1. Ni: WC electronic density of states near the Fermi level (within about 0.2 eV) 1.657 states/eV per atom, ⟨v<sub>F</sub>⟩ 2.824 10⁵ m/s, spin polarization near the Fermi level -79.32 %, maximum atom-resolved spin moment 0.658 Bohr magnetons; vs experimental value: ordered moment 0.6 μB (fcc, for Ni, 0 K, neutron diffraction)
2. Cu5 Pt3 (P2/m): revTPSS electronic density of states near the Fermi level (within about 0.2 eV) 0.541 states/eV per atom
3. Ag3Sb3Bi2 (Pm), at 1.5 GPa: LDA electronic density of states near the Fermi level (within about 0.2 eV) 0.393 states/eV per atom
4. ordered In<sub>0.5</sub>Ga<sub>0.5</sub> (Aem2): PBEsol electronic density of states near the Fermi level (within about 0.2 eV) 0.233 states/eV per atom
5. Co1 Fe1 (P4/nmm): r2SCAN electronic density of states near the Fermi level (within about 0.2 eV) 0.653 states/eV per atom, ⟨v<sub>F</sub>⟩ 4.382 10⁵ m/s, spin polarization near the Fermi level -61.18 %, maximum atom-resolved spin moment 2.788 Bohr magnetons; vs experimental value: Co1 Fe1 (ordered CsCl type, Pm-3m): ordered moment 3.05 μB (for Fe, approximate)
6. TaC (P3m1): PBEsol electronic density of states near the Fermi level (within about 0.2 eV) 0.466 states/eV per atom
7. As2 B2 Ga1 P1 (P3m1): LDA (VWN) electronic density of states near the Fermi level (within about 0.2 eV) 0.137 states/eV per atom
8. A15 Nb<sub>3</sub>Sn: PBEsol electronic density of states near the Fermi level (within about 0.2 eV) 1.444 states/eV per atom
9. C2 Cr1 Mo1 S2 (P2/m): LDA electronic density of states near the Fermi level (within about 0.2 eV) 0.499 states/eV per atom
10. Sb2 Yb1 Zn2 (P-3m1): PBEsol electronic density of states near the Fermi level (within about 0.2 eV) 0.066 states/eV per atom, elastic tensor component C<sub>11</sub> 94.03 GPa, elastic tensor component C<sub>12</sub> 44.66 GPa, elastic tensor component C<sub>13</sub> 30.40 GPa, elastic tensor component C<sub>33</sub> 78.90 GPa, elastic tensor component C<sub>44</sub> -3.33 GPa
11. B2 Fe1 Ni1 (Pmc2<sub>1</sub>), (001) in-plane biaxial strain of +2.25%: r2SCAN (remark: doubtful) electronic density of states near the Fermi level (within about 0.2 eV) 0.124 states/eV per atom
12. C1 Ge1 Pb2 (P-4m2): PBE electronic density of states near the Fermi level (within about 0.2 eV) 0.325 states/eV per atom, ⟨v<sub>F</sub>⟩ 4.381 10⁵ m/s
13. Mg2 Pt3 Zn1 (R-3m): LDA electronic density of states near the Fermi level (within about 0.2 eV) 0.417 states/eV per atom
14. Ni1 Sn1 (Pnma), -2.25% [001] uniaxial strain: PBEsol electronic density of states near the Fermi level (within about 0.2 eV) 0.293 states/eV per atom, energy difference ΔE with respect to the unstrained lattice 1.135 meV/atom, uniaxial stress (tension positive) -0.880 GPa
15. Au1 Ge1 Mg2 (F-43m): AM05 electronic density of states near the Fermi level (within about 0.2 eV) 0.506 states/eV per atom, ⟨v<sub>F</sub>⟩ 8.108 10⁵ m/s
16. Al2 Ni1 (Immm), (001) in-plane biaxial strain of -2.4%: PBEsol electronic density of states near the Fermi level (within about 0.2 eV) 0.283 states/eV per atom, ⟨v<sub>F</sub>⟩ 7.428 10⁵ m/s, energy difference ΔE with respect to the unstrained lattice 5.910 meV/atom, average in-plane stress (tensile positive) -2.616 GPa
17. rock salt ScN: LDA (VWN) electronic density of states near the Fermi level (within about 0.2 eV) 0.031 states/eV per atom
18. Fe6GaSn (P-6m2), at 7.5 GPa: PBEsol electronic density of states near the Fermi level (within about 0.2 eV) 0.565 states/eV per atom, spin polarization near the Fermi level -29.65 %, maximum atom-resolved spin moment 2.185 Bohr magnetons
19. Fe1 Mn1 Ti1 V1 (P4mm): PBEsol (remark: doubtful) electronic density of states near the Fermi level (within about 0.2 eV) 0.293 states/eV per atom
20. Bi1 Rb1 Tl2 (Fm-3m): PBEsol electronic density of states near the Fermi level (within about 0.2 eV) 0.206 states/eV per atom, ⟨v<sub>F</sub>⟩ 6.575 10⁵ m/s
21. C2 P3 Zr5 (R-3m): LAK electronic density of states near the Fermi level (within about 0.2 eV) 0.240 states/eV per atom
22. ordered Ge<sub>0.5</sub>Si<sub>1.5</sub>C<sub>3</sub> (R3m): LDA electronic density of states near the Fermi level (within about 0.2 eV) 0.183 states/eV per atom
23. ordered CdSnS<sub>1.5</sub>Te<sub>0.5</sub> (Pmmm): LAK electronic density of states near the Fermi level (within about 0.2 eV) 0.141 states/eV per atom
24. C1 Ge4 Si3 Sn2 (Imm2), (001) in-plane biaxial strain of -1%: SCAN electronic density of states near the Fermi level (within about 0.2 eV) 0.099 states/eV per atom